Simulation summary

Formula  Symmetry  System  Method  Remark  Calculated bandgap [eV]  expt.
K13Ag2P5  P63/mmc  -  HSE06  -  1.1  -
RuP2O6  C2/c  -  HSE06  -  3.6  -
Hf3TiGe7TcF32  Cm  -  r2SCAN+rVV10  -  1.6  -
CuHgInTe3  Cm  -  HSE06  -  0.6  -
Li4Sr3Si2N6  Cm  -  HSE06  -  3.6  -
LaGeAsO6  P312  -  HSE06  -  5.8  -
KBaScPoO6  P4/nmm  -  HSE06  -  2.7  -
magnesium molybdenum sulfide (MgMoS4)  P-42m  -  HSE06  -  1.2  -
aluminum oxide (Al12O17)  P63/mmc  -  HSE06  -  4.5  -
Al3Be2Mg2Li3S10  I-42d  -  HSE06  -  4.4  -
Be2Ca2As2S  R-3m  -  r2SCAN+rVV10  -  1.1  -
Li2Sr3CaY2Mg10N12  P3m1  -  DD-RSH-CAM with spin-orbit coupling  -  2.2  -
HgBeTe2  I-42d  -  DD-r2SCANH with spin-orbit coupling  -  1.7  -
palladium beryllium silicide (Pd4Be3Si)  Im-3m  -  r²SCAN  -  0.0  -
tungsten nitride (W7N9)  P63/mcm  nonmagnetic calculation  r²SCAN  -  0.0  -
magnesium beryllium fluoride (MgBeF4)  I41/a  -  HSE06  -  10.2  -
TlInP2  I-42d  -  r2SCAN+rVV10  -  0.1  -
SrBaSi3O8  P21/c  -  HSE06  -  6.2  -
ordered W0.3125Mo0.6875  Pm  -  r²SCAN  -  0.0  -
cesium sodium cadmium telluride (Cs3NaCd4Te6)  F222  -  HSE06  -  2.4  -
intermetallic Zr6Pd16Zn7  Fm-3m  -  r²SCAN  -  0.0  -
copper beryllium tin telluride (Cu2BeSnTe4)  I-4  -  HSE06+D3  -  0.9  -
GaZnSr2AsO3  P4/nmm  -  HSE06  -  0.9  -
Ba16CuAl6TaSb8S40  Cm  -  HSEsol  -  1.6  -
platinum molybdenum oxide (PtMo2O8)  Pnnm  -  HSEsol  -  3.5  -
orthorhombic I titanium dioxide  -  -  HSE06  -  3.6  band gap = 3.3 eV (brookite)
ordered BeTe0.75Se0.25  I-42m  -  HSE06  -  2.7  -
calcium magnesium telluride (CaMgTe2)  Pnma  -  HSE06  -  2.4  -
Mg3N2  R-3  -  HSE06  -  1.0  Mg3N2 (anti-bixbyite, Ia-3): band gap = 2.8 eV
Na3CaBiO5  C2/m  -  HSE06  -  3.0  -
francium lutetium oxide (FrLuO2)  R-3m  -  r2SCAN+rVV10  -  2.6  -
PmAlO3  I4/mcm  -  HSE06  4f levels left out  4.8  -